Sr2ZrGeO6 in Fm-3m by PBE -> density 5.654 g/cm³, mean distance to the nearest neighbour 2.119 Å, lattice constant a 7.995 Å, mean distance from the Zr site to its 6 nearest neighbours 2.076 Å
tetragonal Ca<sub>2</sub>CdCl<sub>8</sub>Sn in P4mm by PBE+D3(BJ) -> density 3.023 g/cm³, mean distance to the nearest neighbour 2.700 Å, lattice constant a 4.969 Å, lattice constant c 13.24 Å, mean distance from the Cl site to its first shell of neighbours 3.069 Å
trigonal CuPd<sub>5</sub>Sn<sub>6</sub> in P-3m1 by PBEsol -> density 9.284 g/cm³, mean distance to the nearest neighbour 2.694 Å, lattice constant a 4.060 Å, lattice constant c 16.39 Å, mean distance from the Pd site to its 8 nearest neighbours 2.727 Å
tetragonal NbO<sub>6</sub>Pb<sub>2</sub>Sn in P4/mmm by PBE -> density 8.481 g/cm³, mean distance to the nearest neighbour 2.206 Å, lattice constant a 4.133 Å, lattice constant c 8.276 Å, mean distance from the Nb site to its 6 nearest neighbours 2.037 Å
monoclinic Au<sub>2</sub>MgSe<sub>4</sub>Sn in C2/m by PBE -> density 7.279 g/cm³, mean distance to the nearest neighbour 2.676 Å, lattice constant a 13.41 Å, lattice constant b 3.896 Å, lattice constant c 7.481 Å, β of the conventional cell 95.58 °
orthorhombic S<sub>4</sub>TaTi in Cmmm by PBEsol -> density 5.102 g/cm³, mean distance to the nearest neighbour 2.378 Å, lattice constant a 8.279 Å, lattice constant b 8.429 Å, lattice constant c 3.331 Å, mean distance from the S site to its 3 nearest neighbours 2.412 Å
trigonal Al<sub>3</sub>CuNiRu in P3m1 by PBEsol -> density 6.662 g/cm³, mean distance to the nearest neighbour 2.509 Å, lattice constant a 4.132 Å, lattice constant c 5.128 Å, mean distance from the Ru site to its 14 nearest neighbours 2.696 Å
trigonal Ge<sub>4</sub>S<sub>3</sub>Se<sub>4</sub>Te in P3m1 by PBEsol -> density 5.180 g/cm³, mean distance to the nearest neighbour 2.502 Å, lattice constant a 7.075 Å, lattice constant c 6.139 Å, mean distance from the Ge site to its 6 nearest neighbours 2.534 Å
trigonal As<sub>3</sub>GaSb<sub>2</sub> in P3m1 by PBEsol -> density 5.149 g/cm³, mean distance to the nearest neighbour 2.582 Å, lattice constant a 3.936 Å, lattice constant c 12.93 Å, mean distance from the Sb site to its 4 nearest neighbours 2.861 Å
trigonal CsI<sub>2</sub>Rb in P-3m1 by PBEsol -> density 3.761 g/cm³, mean distance to the nearest neighbour 3.708 Å, lattice constant a 5.142 Å, lattice constant c 9.105 Å, mean distance from the I site to its 6 nearest neighbours 3.742 Å
Zr2HfGeSi2N8 in Cm by PBEsol -> density 6.088 g/cm³, mean distance to the nearest neighbour 1.843 Å, lattice constant a 10.08 Å, lattice constant b 6.227 Å, lattice constant c 6.252 Å, β of the conventional cell 123.2 °
tetragonal CuZn in P4/mmm by PBEsol -> density 8.656 g/cm³, mean distance to the nearest neighbour 2.550 Å, lattice constant a 2.713 Å, lattice constant c 3.361 Å, shortest distance from Cu to another atom 2.550 Å [lab value: CuZn (zhanghengite, Pm-3m): density = 8.32 g/cm³ (calculated from X-ray cell)]
orthorhombic CdIn<sub>2</sub>Se<sub>2</sub>Te<sub>2</sub> in Aem2 by PBE -> density 5.275 g/cm³, mean distance to the nearest neighbour 2.710 Å, lattice constant a 8.698 Å, lattice constant b 8.987 Å, lattice constant c 12.16 Å
tetragonal GeO<sub>4</sub>Sn in P-4m2 by PBE -> density 6.314 g/cm³, mean distance to the nearest neighbour 1.938 Å, lattice constant a 3.416 Å, lattice constant c 5.754 Å, mean distance from the Ge site to its 4 nearest neighbours 1.896 Å
cubic CaFe<sub>4</sub>Ta in F-43m, under biaxial strain of +3% in the (001) plane by PBEsol -> density 8.818 g/cm³, mean distance to the nearest neighbour 2.535 Å, shortest distance from Fe to its first shell of neighbours 2.407 Å, longest distance from Fe to its first shell of neighbours 2.526 Å, strain normal to the (001) plane -3.383 %
Li2SbNbO6 in R3 by PBEsol -> density 5.168 g/cm³, mean distance to the nearest neighbour 1.963 Å, lattice constant a 5.137 Å, lattice constant c 13.69 Å, mean distance from the Sb site to its 6 nearest neighbours 1.991 Å